Computed values

Within rev-vdW-DF2, the surface reaction TiI4* + SiI3* → TiI3* + SiI4* on an Si/Ti-terminated (131) slab of the C54 polymorph of TiSi2 (axes a < b < c) (remark: this method missed its lab check; only an estimate, as no saddle converged; a reactant or product has no intact minimum) is found to have an activation barrier from the separately adsorbed reactants of 1.14 eV.